- MoSi8W3 [Cmmm], neutral Si monovacancy (next to 3 Mo, 5 Si and 2 W), 36 atoms/cell: PBE mean density of states in a window of roughly ±0.4 eV centred on E_F 0.299 states/eV per atom
- Co4La3Sn13 [Pm-3n], substitutional Zn impurity at the Sn site (12-fold site), substitution level 1/26: PBEsol mean density of states in a window of roughly ±0.4 eV centred on E_F 0.408 states/eV per atom
- AlCTi2 MAX phase, substitutional Ga impurity at the Al site, substitution level 1/8: r2SCAN mean density of states in a window of roughly ±0.4 eV centred on E_F 0.362 states/eV per atom
- C3Ge2Pb, substitutional In impurity at the Ge site (4-fold site) in a sheet, with 25% indium and +1.2% equibiaxial strain in the sheet plane: MS2 mean density of states in a window of roughly ±0.4 eV centred on E_F 0.238 states/eV per atom